Computed values

When a two-dimensional crystal of FePb2C6N6 (space group No. 147) (1 layer) is calculated with r2SCAN+rVV10, the E_vac − E_VBM is 4.75 eV. We ran r2SCAN on RhNi3 (111) (space group No. 221) (6.2 Å film) (remark: doubtful) and found that its magnetization M is 0.92 μB/atom. When a Cd_Hf center in rock-salt HfN (space group No. 225) (3.7% Cd) is calculated with HISS, the electronic DOS in a window of about ±0.4 eV centered on the Fermi energy is 0.218 states/eV per atom. When ordered GaP0.8As0.2 (100) (space group No. 119) (5.8 Å film) is calculated with r2SCAN, the surface formation energy is 0.92 J/m^2. We ran HSE12s on Ag7AuAlGeSb (space group No. 8) and found that its electronic DOS in a window of about ±0.4 eV centered on the Fermi energy is 0.260 states/eV per atom. When a neutral V_Si center (site 3 of 5) in ordered Ge0.6875Si0.3125 (space group No. 8) (48-atom cell, Ge-rich) is calculated with LDA (remark: doubtful: it includes the strain energy of another functional's geometry), the formation energy E_f is 2.70 eV. When a Gd_U center in Cs2UBr6 (space group No. 225) (1 in 4) is calculated with HSE06 (remark: doubtful: the cells may be in different spin or electronic states, so their differences needn't come from the stated change), the theoretical largest energy gap near the Fermi level is 1.726 eV. When a Mg_Mn center in MnZnGa2 (space group No. 123) (1 in 8) is calculated with HSE06, the substitution energy E_sub is 0.41 eV. We ran r2SCAN on Al2B2N3As (space group No. 8) and found that its shortest interatomic distance d_min is 1.456 Å. When Sn substituting for Sb (3-fold site) in BaSb3 (space group C2/m) (1 in 24) is calculated with LDA, the electronic DOS in a window of about ±0.4 eV centered on the Fermi energy is 0.204 states/eV per atom. We ran PBEsol on Ca3Sn (space group No. 194) and found that its lowest zone-centre optic mode frequency (negative when imaginary) is -33.57 cm-1. When the (100) surface of Cr3NAs (space group I4/mcm) (5.3 Å film) is calculated with PBEsol (remark: doubtful), the theoretical band gap is 0.00 eV. We ran HSE06 on a Ni_Cu center (site 2 of 2) in Cu3Al (space group No. 59) (1 in 24) and found that its substitution energy E_sub is -0.35 eV. When ordered In0.5Ga0.5P (11-20) (space group No. 166) (6.0 Å film) is calculated with WC, the electron affinity is 4.61 eV. We ran r2SCAN+SOC on SrMg2PtGa (100) (space group No. 107) (8.7 Å film) (remark: doubtful: it includes the strain energy of another functional's geometry) and found that its surface formation energy is 0.93 J/m^2. We ran r2SCAN on VTaO4 (001) (space group No. 14) (7.5 Å film) and found that its magnetization M is 0.33 μB/atom.